Calculated properties

We ran GGA-PBEsol on diffusion of the pair of substitutional Cl and a vacancy on Si sites along the coincidence interface of Si-terminated CoSi2(111) with β-Si3N4(0001) (matched at 4:1 surface cells, rotated by 0°, Si3N4 strained by -1.2% and -1.2%) (remark: the same calculation in r2SCAN missed its lab check; an idealized interface; depends on the coverage, as the cell is narrow) and found that its segregation energy relative to the same defect in bulk CoSi2 (negative = favourable) is -1.39 eV.